Task: estimate the PET-OMAD-S (machine-learned potential) result for CsSnCl$_{2}$Br perovskite (P4/mmm, tetragonal) (biaxially strained by +3% in the (001) plane, cell otherwise fixed).
Answer: energy difference ΔE with respect to the unstrained lattice 11.54 meV/atom and direction-averaged in-plane stress σ$_{ip}$ (positive for tension) 1.615 GPa

Q: What does DFT-PBEsol give for GeSi7C8 (P3m1) (+2% uniaxial strain along [0001], other dimensions held)?
A: The harmonic average of the effective mass of holes over crystal directions is 0.597 m₀, the energy difference ΔE with respect to the unstrained lattice is 6.733 meV/atom and the stress along the uniaxial loading direction (positive for tension) is 10.18 GPa.

Task: estimate the DFT-PBE result for Sc4InN5 (C2/m) (+1.6% biaxial strain in the (001) plane).
Answer: volume 12.1 Å³ per atom

Q: What does rev-vdW-DF2 give for ordered Sn$_{0.5}$Ge$_{0.5}$S$_{0.5}$Se$_{0.5}$ (Pmc2$_{1}$, orthorhombic) (ε$_{biax}$ = +1% in the (001) plane)?
A: The calculated band gap is 0.57 eV.

Q: What does DFT-PBE give for ordered In$_{0.2}$Ga$_{0.4}$Al$_{0.4}$Sb (Cm, monoclinic)?
A: The calculated direct band gap is 0.197 eV.

Q: What does WC give for tetragonal scheelite bismuth vanadate (remark: doubtful)?
A: The harmonic average of the effective mass of holes over crystal directions is 1.224 m₀.

Q: What does DFT-r2SCAN give for SnHfSi2S8 (Pmmm) (remark: doubtful: it includes the strain energy of another functional's geometry)?
A: The formation energy is -0.62 eV/atom.

Task: estimate the SevenNet-l3i5 (machine-learned potential) result for CuAgBr$_{2}$ (R3m, rhombohedral).
Answer: elastic modulus C$_{44}$ 3.74 GPa, ν$_{VRH}$ 0.416, longitudinal sound velocity v$_{l}$ (polycrystalline) 2.762 km/s, polycrystalline transverse sound velocity 1.049 km/s and Θ$_{D}$ (elastic) 117.9 K

Q: What does DFT-r2SCAN give for Fe$_{7}$Co (Im$\bar{3}$m, cubic) (ε$_{biax}$ = +1% in the (001) plane)?
A: The volume is 11.6 Å³ per atom.

Task: estimate the WC result for ordered W$_{0.25}$Mo$_{0.75}$S$_{2}$ (P$\bar{6}$m2, hexagonal) (remark: doubtful: it includes the strain energy of another functional's geometry).
Answer: formation energy -0.96 eV/atom

Q: What does GFN1-xTB (tight binding) give for GeSi3 (P-4m2) (+3% biaxial strain in the (100) plane, other dimensions held)?
A: The calculated band gap is 0.15 eV.

Q: What does DFT-PBEsol give for C$_{2}$Si$_{3}$ (C2/m, monoclinic)?
A: The ρ is 3.080 g/cm³, the average nearest-neighbor distance is 1.887 Å, the a is 5.423 Å, the b-axis length is 3.130 Å, the c lattice constant is 13.87 Å and the interaxial angle β in the conventional cell is 97.36 deg.

Task: estimate the DFT-PBEsol result for Ta6AlGeC4 (P-6m2).
Answer: DOS near E$_{F}$ (about ±0.4 eV) 0.319 states/eV per atom

Q: What does PET-OMat-S (machine-learned potential) give for a sheet of CdF2 (+3.2% uniaxial strain along a shortest lattice vector)?
A: The lowest zone-centre optic mode frequency (negative when imaginary) is 223.4 cm-1.

Q: What does AM05 give for 2H-barium manganite (P6$_{3}$/mmc, hexagonal) (spin polarisation off) (remark: doubtful: it includes the strain energy of another functional's geometry)?
A: The energy referenced to the solution from a ferromagnetic initial guess is 416.8 meV per Mn atom.

Task: estimate the GFN1-xTB (tight binding) result for ordered Sn$_{0.25}$Si$_{0.25}$Ge$_{0.5}$ (P6$_{3}$mc, hexagonal) (ε$_{biax}$ = -1.6% in the (0001) plane).
Answer: energy difference ΔE with respect to the unstrained lattice 4.868 meV/atom and direction-averaged in-plane stress σ$_{ip}$ (positive for tension) -1.828 GPa

Q: What does DFT-r2SCAN give for CrNbN2 (P4/mmm)?
A: The DOS near E$_{F}$ (about ±0.4 eV) is 0.413 states/eV per atom, the degree of spin polarisation around E$_{F}$ is 7.04 % and the largest local spin magnetic moment μ$_{spin}$ is 2.853 μ_B.

Task: estimate the DFT-PBE result for RuNiAl$_{2}$ (P4/mmm, tetragonal) (ε$_{biax}$ = -3% in the (001) plane).
Answer: strain component in the direction normal to (001) 2.557 %

Task: estimate the DFT-PBEsol result for ordered Cd$_{0.5}$Hg$_{0.5}$Cu$_{2}$SiSe$_{4}$ (Pm, monoclinic).
Answer: calculated direct band gap 0.152 eV

Task: estimate the DFT-PBEsol result for ordered MgS$_{0.25}$Se$_{0.25}$Te$_{0.5}$ (P$\bar{4}$2m, tetragonal).
Answer: lowest zone-centre optic mode frequency (negative when imaginary) 56.01 cm-1, average high-frequency dielectric constant 5.138 and mean long-wavelength refractive index 2.267

Q: What does DFT-PBE give for tungsten diphosphide (C2/m, monoclinic)?
A: The DOS near E$_{F}$ (about ±0.2 eV) is 0.303 states/eV per atom.

Q: What does DFT-PBEsol give for CdCuO$_{2}$ (P3m1, trigonal) (uniaxial strain ε = +0.8% along [0001])?
A: The a is 3.329 Å, the c lattice constant is 11.27 Å, the ρ is 6.383 g/cm³, the average nearest-neighbor distance is 2.023 Å, the min. O–1NN distance is 1.910 Å and the longest O bond length in the first coordination shell is 2.201 Å.

Q: What does revTPSS give for PbTiO3 (Pm-3m) (on the lattice of PbSnO3) (remark: doubtful)?
A: The conduction-band effective mass is 0.74 m₀.

Task: estimate the DFT-HSE06 result for scandium nitride (F$\bar{4}$3m, cubic) (lattice parameters set to GaN values).
Answer: calculated direct band gap 3.597 eV
In experiments on unstrained ScN (rock-salt, Fm-3m), the smallest direct gap is 2.1 eV.